Computed values

Within harmonic transition-state theory on optB88-vdW//rev-vdW-DF2, surface decomposition of CH2NH* to CHNH* + H* on the Si termination of CoSi2(111) (remark: the same calculation in rev-vdW-DF2 missed its lab check on barriers) is found to have a log10 of the forward rate constant in s⁻¹ (200 °C) of 3.7, a log10 of the forward rate constant in s⁻¹ (300 °C) of 5.4, a log10 of the forward rate constant in s⁻¹ (400 °C) of 6.6, a log10 of the backward rate constant in s⁻¹ (300 °C, per site at unit coverages) of 6.1 and a log10 of the reaction probability per collision from the gas (300 °C) of -0.1. Within harmonic transition-state theory on rev-vdW-DF2, the Langmuir–Hinshelwood step Si2H6* + F* → SiH3SiH2* + HF* on the (110) surface of Mo precovered with 7.1 F per nm² (1.12 nm² cell) (remark: this method missed its lab check on clean surfaces' barriers; the layer rearranges into a higher form than its reference, and a lower one may exist; an adsorbate has partly split; an adsorbed state may be short-lived; it may split as it lands) is found to have a log10 of the forward rate constant in s⁻¹ (200 °C, per site at unit coverages) of -2.8, a log10 of the forward rate constant in s⁻¹ (300 °C, per site at unit coverages) of 0.1 and a log10 of the forward rate constant in s⁻¹ (400 °C, per site at unit coverages) of 2.2. the bond scission of adsorbed CH3C(CH)CHC(CH3)CH2O that gives CH3C(C)CHC(CH3)CH2O* and H* on ruthenium (10-11) was studied in harmonic transition-state theory on RPBE//rev-vdW-DF2, where its log10 of the forward rate constant in s⁻¹ (200 °C) equals 9.4, its log10 of the forward rate constant in s⁻¹ (300 °C) equals 10.0, its log10 of the forward rate constant in s⁻¹ (400 °C) equals 10.5 and its log10 of the backward rate constant in s⁻¹ (300 °C, per site at unit coverages) equals 5.4. Rh(C2H4)2(acac)(a) → Rh(C2H4)2(a) + acac(a) on rhodium(111) (acac: acetylacetonate) was studied in harmonic transition-state theory on optB88-vdW//rev-vdW-DF2 (remark: the same calculation in rev-vdW-DF2 missed its lab check on barriers; it probably has a faster way to split), where its log10 of the forward rate constant in s⁻¹ (200 °C) equals 9.0, its log10 of the forward rate constant in s⁻¹ (300 °C) equals 9.9, its log10 of the forward rate constant in s⁻¹ (400 °C) equals 10.5, its log10 of the backward rate constant in s⁻¹ (300 °C, per site at unit coverages) equals 8.4 and its log10 of the reaction probability per collision from the gas (300 °C) equals 0.0. Within harmonic transition-state theory on rev-vdW-DF2, oxygen atom transfer from the adsorbed CH(O)CHCHCHCH ring to the W(110) surface to leave adsorbed Cp (remark: this method missed its lab check on barriers) is found to have a log10 of the forward rate constant in s⁻¹ (200 °C) of 11.0, a log10 of the forward rate constant in s⁻¹ (300 °C) of 11.5, a log10 of the forward rate constant in s⁻¹ (400 °C) of 11.8 and a log10 of the backward rate constant in s⁻¹ (300 °C, per site at unit coverages) of -2.7. breakdown of CH2C(CH)O already adsorbed on nickel (111) into CH2CO* and CH* was studied in harmonic transition-state theory on RPBE//rev-vdW-DF2, where its log10 of the forward rate constant in s⁻¹ (200 °C) equals 8.5, its log10 of the forward rate constant in s⁻¹ (300 °C) equals 9.4, its log10 of the forward rate constant in s⁻¹ (400 °C) equals 10.0 and its log10 of the backward rate constant in s⁻¹ (300 °C, per site at unit coverages) equals 6.0. the reaction cyclo[C(CH2CH3)CH2CH2CHCH]* → EtCpH* + H* on Ir(211) (EtCpH: 1-ethylcyclopentadiene) was studied in harmonic transition-state theory on RPBE//rev-vdW-DF2, where its log10 of the forward rate constant in s⁻¹ (200 °C) equals 10.0, its log10 of the forward rate constant in s⁻¹ (300 °C) equals 10.5, its log10 of the forward rate constant in s⁻¹ (400 °C) equals 10.8 and its log10 of the backward rate constant in s⁻¹ (300 °C, per site at unit coverages) equals 4.3. Within harmonic transition-state theory on rev-vdW-DF2, the surface reaction SiCl2(ads) → SiCl(ads) + Cl(ads) on Ni/Si-terminated NiSi(111) with 13.0 Si adatoms per nm² (1.16 nm² cell) (remark: this method missed its lab check on clean surfaces' barriers) is found to have a log10 of the forward rate constant in s⁻¹ (200 °C) of 6.7, a log10 of the forward rate constant in s⁻¹ (300 °C) of 7.8, a log10 of the forward rate constant in s⁻¹ (400 °C) of 8.5, a log10 of the backward rate constant in s⁻¹ (300 °C, per site at unit coverages) of 6.1 and a log10 of the reaction probability per collision from the gas (300 °C) of 0.0. Within harmonic transition-state theory on RPBE//rev-vdW-DF2, the reaction Al(C2H5)(EtCp)* → Al(C2H5)* + (EtCp)* on Al-terminated RuAl(100) is found to have a log10 of the forward rate constant in s⁻¹ (200 °C) of 9.0, a log10 of the forward rate constant in s⁻¹ (300 °C) of 9.9, a log10 of the forward rate constant in s⁻¹ (400 °C) of 10.5 and a log10 of the backward rate constant in s⁻¹ (300 °C, per site at unit coverages) of 9.1. Within harmonic transition-state theory on RPBE//rev-vdW-DF2, the bond scission of adsorbed CH3NC(CH3)NCHO that gives CH3NC(CH3)NCO* and H* on copper (111) is found to have a log10 of the forward rate constant in s⁻¹ (200 °C) of 1.3, a log10 of the forward rate constant in s⁻¹ (300 °C) of 3.5, a log10 of the forward rate constant in s⁻¹ (400 °C) of 5.1 and a log10 of the backward rate constant in s⁻¹ (300 °C, per site at unit coverages) of 8.6. Within harmonic transition-state theory on r²SCAN+rVV10//rev-vdW-DF2, the reaction Ti(NH3)CpCl3* → Ti(NH2)CpCl3* + H* on N/Ti-terminated TiN(100) (remark: the same calculation in rev-vdW-DF2 missed its lab check on barriers) is found to have a log10 of the forward rate constant in s⁻¹ (200 °C) of 8.1, a log10 of the forward rate constant in s⁻¹ (300 °C) of 8.8, a log10 of the forward rate constant in s⁻¹ (400 °C) of 9.3 and a log10 of the backward rate constant in s⁻¹ (300 °C, per site at unit coverages) of 3.0. splitting of Rh(PF3)3* into Rh(PF3)2* + PF3* on the mixed aluminum/rhodium-terminated RhAl(110) surface was studied in harmonic transition-state theory on r²SCAN+rVV10//rev-vdW-DF2 (remark: the same calculation in rev-vdW-DF2 missed its lab check on barriers), where its log10 of the forward rate constant in s⁻¹ (200 °C) equals 5.3, its log10 of the forward rate constant in s⁻¹ (300 °C) equals 6.5, its log10 of the forward rate constant in s⁻¹ (400 °C) equals 7.4 and its log10 of the backward rate constant in s⁻¹ (300 °C, per site at unit coverages) equals -0.5. TiF4* + H* → TiF3* + HF* on Si-terminated C54-TiSi2(111) was studied in harmonic transition-state theory on r²SCAN+rVV10//rev-vdW-DF2 (remark: the same calculation in rev-vdW-DF2 missed its lab check on barriers; the saddle is only one stage's, and another may be higher; DFT didn't follow the whole path), where its log10 of the forward rate constant in s⁻¹ (200 °C, per site at unit coverages) equals -2.8, its log10 of the forward rate constant in s⁻¹ (300 °C, per site at unit coverages) equals -0.1, its log10 of the forward rate constant in s⁻¹ (400 °C, per site at unit coverages) equals 1.7 and its log10 of the backward rate constant in s⁻¹ (300 °C, per site at unit coverages) equals 8.4. the reaction Ti(C2H4)Cl3* → TiCl3* + C2H4* on Al-terminated γ-TiAl(110) was studied in harmonic transition-state theory on RPBE//rev-vdW-DF2, where its log10 of the forward rate constant in s⁻¹ (200 °C) equals 7.4, its log10 of the forward rate constant in s⁻¹ (300 °C) equals 8.4 and its log10 of the forward rate constant in s⁻¹ (400 °C) equals 9.1. Within harmonic transition-state theory on r²SCAN+rVV10//rev-vdW-DF2, the dissociation step cyclo[CH(SiH2)CHCHCHCH]_ads → Cp_ads + SiH2_ads on a δ-Ni2Si(100) slab terminated by Ni (bulk cell axes b < a < c) (remark: the same calculation in rev-vdW-DF2 missed its lab check on barriers; no saddle, as the path falls straight to the products) is found to have a log10 of the forward rate constant in s⁻¹ (200 °C) of 6.7, a log10 of the forward rate constant in s⁻¹ (300 °C) of 8.0, a log10 of the forward rate constant in s⁻¹ (400 °C) of 8.9 and a log10 of the backward rate constant in s⁻¹ (300 °C, per site at unit coverages) of 8.4. surface decomposition of CH3F* to CH3* + F* on the Si termination of NbSi2(10-12) was studied in harmonic transition-state theory on RPBE//rev-vdW-DF2 (remark: a structure isn't fully relaxed; the reactant is unbound in this method, so this means little), where its log10 of the forward rate constant in s⁻¹ (200 °C) equals 5.5, its log10 of the forward rate constant in s⁻¹ (300 °C) equals 6.9 and its log10 of the forward rate constant in s⁻¹ (400 °C) equals 7.9.